First-principles data

1. rhombohedral ordered SnS1.25Te0.75 in #160: PET-OMat-S (machine-learned potential) heat of formation -0.26 eV per atom
2. rhombohedral ScVC2 in #166: GGA-PBE heat of formation -0.50 eV per atom